Calculated properties

According to PBE, MoCoSr2O6 [#225] (at 4.5 GPa) (remark: doubtful) has a magnetic moment of 0.1 μ_B/atom. At the r2SCAN level, Cu4Ni3 [#139] (at 12 GPa) shows a magnetic moment of 0.1 μ_B/atom. According to r2SCAN, FeCoSr2F9 [#4] has a magnetic moment of 0.2 μ_B/atom. At the MS2 level, MnY2Se4 [#156] (at 1.5 GPa) shows a magnetic moment of 0.7 μ_B/atom. According to r2SCAN, NaFeCrF6 [P1] has a magnetic moment of 0.5 μ_B/atom. At the r2SCAN level, FeHgNaF6 [#150] shows a magnetic moment of 0.2 μ_B/atom. According to PBE+U, AlMnMg2O5 [#46] has a magnetic moment of 0.4 μ_B/atom. At the PBE+U level, ZnCr3Li4O8 [#166] shows a magnetic moment of 0.5 μ_B/atom. According to WC, Mn3Cd2O8 [#12] has a magnetic moment of 0.7 μ_B/atom. At the PBE level, YVO3 [Pnma] (started as P21/c) shows a magnetic moment of 0.4 μ_B/atom. According to r2SCAN, γ′-trinickel aluminide has a magnetic moment of 0.2 μ_B/atom. In experiments on Ni3Al (Pm-3m), the saturation moment per atom is 0.0563 μB (magnetization measurement). According to revPBE, VFeC [P3m1] (+1.6% uniaxial strain along [0001]) has a magnetic moment of 0.5 μ_B/atom. According to LDA, RuWO4 [#187] has a magnetic moment of 0.1 μ_B/atom. At the MS2 level, HgNdMgNa [#216] (remark: not the ground state) shows a magnetic moment of 1.1 μ_B/atom. At the LDA level, chromium(III) sulfide (Cr2S3) [#148] (+2.4% uniaxial strain along [0001], other dimensions held) shows a magnetic moment of 0.0 μ_B/atom. At the r2SCAN level, VHfN2 [#40] shows a magnetic moment of 0.2 μ_B/atom. At the PBEsol level, SnInCu3Ni3 [#25] shows a magnetic moment of 0.0 μ_B/atom. According to LDA, FePtB [Fmmm] has a magnetic moment of 0.7 μ_B/atom. At the PBE level, Al2TiLuO6 [#123] (at 2.5 GPa) shows a magnetic moment of 0.1 μ_B/atom. At the AM05 level, nickel stannate (NiSnO3) [#148] shows a magnetic moment of 0.4 μ_B/atom. According to PBE, terbium dioxide (TbO2) [#225] (on the lattice of PrO2) has a magnetic moment of 2.3 μ_B/atom. At the AM05+U level, iron vanadate (FeVO4) [#63] (+2.25% shear strain between [001] and [010]) (remark: not the ground state) shows a magnetic moment of 0.8 μ_B/atom. According to LAK, NiAs-type iron telluride (started as Pnma) has a magnetic moment of 1.1 μ_B/atom. At the HSE06 level, Al2Co3GeO8 [#44] shows a magnetic moment of 0.2 μ_B/atom.